Computed values

- Zr₃Rh₇Si₄ (112) surface (C2/m, No. 12), outermost layer RhSi₂, subsurface Rh: r2SCAN electron work function 4.58 eV
- Y₄AsTe₂Se (111) surface (P2/m, No. 10), outermost layer 2 Y, subsurface AsTe₂Se: r2SCAN+rVV10 electron work function 2.97 eV